crystal  case  theory  remark  standard reduction potential E° versus the standard hydrogen electrode [V]
aqueous half-reaction [Ru(CH3N5)(OH)(H2O)4]²⁺ + e⁻ ⇌ [Ru(CH2N5)(H2O)5]⁺  ligand, in any protonation state: 5-aminotetrazolate  ωB97M-V/SMD//B3LYP-D4 with no outer waters and a literature proton hydration energy  this method missed its lab check; the method's mean absolute error on like measurements is 0.49 V  0.57
aqueous half-reaction [RuF(OH)3(H2O)2] + H⁺ + e⁻ ⇌ [RuF(OH)2(H2O)3]  -  ωB97M-V/C-PCM//B3LYP-D4 with no outer waters  the same calculation in ωB97M-V/SMD missed its lab check  0.70
aqueous half-reaction [MoCl5(H2O)] + e⁻ ⇌ [MoCl5(H2O)]⁻  -  r2SCAN-D4/SMD//B3LYP-D4 with 12 explicit outer waters  the method's mean absolute error on like measurements is 0.30 V; a species often fell apart among outer waters  1.23
aqueous half-reaction [VO2Cl(OH)]⁻ + H2O + e⁻ ⇌ [VOCl(OH)3]²⁻  -  LC-ωPBE-D3(BJ)/SMD//B3LYP-D4 with no outer waters and a literature proton hydration energy  the same calculation in ωB97M-V/SMD missed its lab check; the method's mean absolute error on like measurements is 0.44 V  -0.24
aqueous half-reaction [Mo(OH)4(H2O)2] + H⁺ + e⁻ ⇌ [Mo(OH)3(H2O)3]  -  ωB97M-V/SMD//B3LYP-D4 with 12 explicit outer waters  the method's mean absolute error on like measurements is 0.19 V  -0.07
aqueous half-reaction [Co(HO2)(H2O)5]²⁺ + e⁻ ⇌ [Co(HO2)(H2O)5]⁺  ligand, in any protonation state: peroxide  r2SCAN-D4/SMD//B3LYP-D4 with 12 explicit outer waters  the method's mean absolute error on like measurements is 0.30 V; a ligand is largely a radical, so the oxidation state is only formal  1.11
the aqueous half-reaction [Co(C3H4N2)(H2O)5]³⁺ + e⁻ ⇌ [Co(C3H4N2)(H2O)5]²⁺  ligand, in any protonation state: imidazole  r2SCAN-D4/SMD//B3LYP-D4 with 12 explicit outer waters  the method's mean absolute error on like measurements is 0.30 V; a ligand is largely a radical, so the oxidation state is only formal; a species may have a lower form  1.95
the aqueous half-reaction [VO(H2O)5]²⁺ + H⁺ + e⁻ ⇌ [V(OH)(H2O)5]²⁺  -  ωB97M-V/C-PCM//B3LYP-D4 with no outer waters  the same calculation in ωB97M-V/SMD missed its lab check  0.73
aqueous half-reaction [Cu(OH)(H2O)5]⁺ + e⁻ ⇌ [Cu(OH)(H2O)] + 4 H2O  -  ωB97M-V/SMD//B3LYP-D4 with 12 explicit outer waters  the method's mean absolute error on like measurements is 0.19 V  0.05
the aqueous half-reaction [Cu(C2H4NO2)(H2O)4]⁺ + e⁻ ⇌ [Cu(C2H4NO2)(H2O)] + 3 H2O  ligand, in any protonation state: glycinate  ωB97M-V/C-PCM//B3LYP-D4 with no outer waters and a literature proton hydration energy  the same calculation in ωB97M-V/SMD missed its lab check  0.33
aqueous half-reaction [V(OH)(H2O)5]²⁺ + H⁺ + e⁻ ⇌ [V(H2O)6]²⁺  -  PBE0-D3(BJ)/SMD//B3LYP-D4 with no outer waters  the same calculation in ωB97M-V/SMD missed its lab check; the method's mean absolute error on like measurements is 0.38 V  0.25
aqueous half-reaction [Sn(C6H4O2)(OH)2(H2O)2] + 2 e⁻ ⇌ [Sn(C6H4O2)(OH)2]²⁻ + 2 H2O  ligand, in any protonation state: catecholate  ωB97M-V/C-PCM//B3LYP-D4 with no outer waters and a literature proton hydration energy  the same calculation in ωB97M-V/SMD missed its lab check  -0.48
aqueous half-reaction [VOCl(OH)(H2O)2] + H2O + H⁺ + e⁻ ⇌ [VCl(OH)2(H2O)3]  -  LC-ωPBE-D3(BJ)/SMD//B3LYP-D4 with no outer waters  the same calculation in ωB97M-V/SMD missed its lab check; the method's mean absolute error on like measurements is 0.44 V  0.44
the aqueous half-reaction [FeF(H2O)5]²⁺ + e⁻ ⇌ [FeF(H2O)5]⁺  -  LC-ωPBE-D3(BJ)/SMD//B3LYP-D4 with no outer waters and a literature proton hydration energy  the same calculation in ωB97M-V/SMD missed its lab check; the method's mean absolute error on like measurements is 0.44 V  1.36
aqueous half-reaction [Cu(C2H6O7P2)(H2O)3] + e⁻ ⇌ [Cu(C2H6O7P2)(H2O)]⁻ + 2 H2O  ligand, in any protonation state: 1-hydroxyethane-1,1-diphosphonate  ωB97M-V/SMD//B3LYP-D4 with no outer waters and a literature proton hydration energy  this method missed its lab check; the method's mean absolute error on like measurements is 0.49 V  0.34
aqueous half-reaction [VCl(H2O)5]²⁺ + e⁻ ⇌ [VCl(H2O)5]⁺  -  ωB97M-V/C-PCM//B3LYP-D4 with no outer waters and a literature proton hydration energy  the same calculation in ωB97M-V/SMD missed its lab check  0.90
the aqueous half-reaction [Pt(OH)4(H2O)2] + 2 e⁻ ⇌ [Pt(OH)4]²⁻ + 2 H2O  -  ωB97M-V/SMD//B3LYP-D4 with no outer waters and a literature proton hydration energy  this method missed its lab check; the method's mean absolute error on like measurements is 0.49 V  0.51
aqueous half-reaction [Fe(CN)3(H2O)3] + e⁻ ⇌ [Fe(CN)3(H2O)3]⁻  ligand, in any protonation state: cyanide  ωB97M-V/SMD//B3LYP-D4 with no outer waters and a literature proton hydration energy  this method missed its lab check; the method's mean absolute error on like measurements is 0.49 V; a species may have a lower form  0.89
aqueous half-reaction [Au(OH)3(H2O)] + 2 H⁺ + 2 e⁻ ⇌ [Au(OH)(H2O)] + 2 H2O  -  r2SCAN-D4/SMD//B3LYP-D4 with 12 explicit outer waters  the method's mean absolute error on like measurements is 0.30 V  0.97
aqueous half-reaction [Co(OH)(H2O)5]²⁺ + e⁻ ⇌ [Co(OH)(H2O)5]⁺  -  ωB97M-V/SMD//B3LYP-D4 with no outer waters and a literature proton hydration energy  this method missed its lab check; the method's mean absolute error on like measurements is 0.49 V  1.98
the aqueous half-reaction [CrO2Cl2(OH)]⁻ + H2O + 3 H⁺ + 3 e⁻ ⇌ [CrCl2(OH)2(H2O)2]⁻  -  r2SCAN-D4/SMD//B3LYP-D4 with no outer waters  the same calculation in ωB97M-V/SMD missed its lab check; the method's mean absolute error on like measurements is 0.26 V  0.91
aqueous half-reaction [Cu(NH3)4(H2O)]²⁺ + e⁻ ⇌ [Cu(NH3)4]⁺ + H2O  -  ωB97M-V/SMD//B3LYP-D4 with 12 explicit outer waters  the method's mean absolute error on like measurements is 0.19 V  -0.22
aqueous half-reaction [Sn(OH)2(H2O)4]²⁺ + 2 e⁻ ⇌ [Sn(OH)2(H2O)] + 3 H2O  -  LC-ωPBE-D3(BJ)/SMD//B3LYP-D4 with no outer waters and a literature proton hydration energy  the same calculation in ωB97M-V/SMD missed its lab check; the method's mean absolute error on like measurements is 0.44 V  0.33
the aqueous half-reaction [VO(H2O)5]²⁺ + e⁻ ⇌ [V(OH)2(H2O)4]⁺  -  r2SCAN-D4/SMD//B3LYP-D4 with 12 explicit outer waters  the method's mean absolute error on like measurements is 0.30 V; a structure keeps a stray imaginary mode  0.05